Formula & Space group & Case & Method & Remark & Defect formation enthalpy ΔH$_f$ [eV] \\
\hline
TaRu$_2$RhAl$_2$ & #99 & neutral point defect Rh$_\text{Al}$ (next to 5 Al, 4 Rh, 4 Ru and 1 Ta), vs. pure elements, 48 atoms/cell & r2SCAN+SOC & doubtful: it includes the strain energy of another functional's geometry & 2.33 \\
HfRuRhIn & #216 & neutral point defect Rh$_\text{Hf}$, vs. pure elements, 32 atoms/cell & TM & doubtful: it includes the strain energy of another functional's geometry & 3.10 \\
Ba$_8$AuAg$_3$ & #166 & neutral point defect Au$_\text{Ag}$, vs. pure elements, 24 atoms/cell & HSE & doubtful: it includes the strain energy of another functional's geometry & -1.15 \\
TaW2MoS8 & Cm & neutral Mo-on-W antisite (site 2 of 2), 24-atom cell, from the pure elements & MACE-MPA-0 (machine-learned potential) & doubtful: it includes the strain energy of another functional's geometry & -0.17 \\
Ge$_2$Si$_3$ & #119 & neutral point defect Vac$_\text{Ge}$ (next to 2 Ge and 2 Si), 50-atom supercell, Si-rich conditions & r2SCAN+rVV10 & doubtful: it includes the strain energy of another functional's geometry & 3.44 \\
Li$_2$AuGe & #216 & neutral point defect Li$_\text{Au}$, vs. pure elements, 32 atoms/cell & GGA-PBEsol & - & 0.76 \\
Pd$_7$Ni & #225 & neutral point defect H$_\text{i}$, 32-atom supercell, Ni-rich conditions & r2SCAN+rVV10 & - & -0.06 \\
KGaSb4 & Pnma & neutral K vacancy, 48-atom cell, from the pure elements & HSE & doubtful: it includes the strain energy of another functional's geometry & 2.25 \\